First-principles data

1. SrHfPd2 in P4/mmm, tetragonal: r2SCAN lowest zone-center optical phonon frequency (negative if imaginary) 61.61 cm^-1